Calculated properties

[HISS] SnTa3 in Pm-3n, cubic: N(E) within ~0.4 eV of E_F = 0.717 states/eV per atom
[HSE06] MoTi2C2Si in P6_3mc, hexagonal, Zr_Ti center (3-fold site), substituted fraction x = 1/16: N(E) within ~0.4 eV of E_F = 0.252 states/eV per atom
[WC] AuMn2C in R-3m, rhombohedral (remark: doubtful: it includes the strain energy of another functional's geometry): formation enthalpy = -0.07 eV per atom
[HSE06] Zn2Pt3 (110) surface in P4/mmm, tetragonal, d_slab = 6.0 Å (remark: doubtful): N(E) within ~0.2 eV of E_F = 0.389 states/eV per atom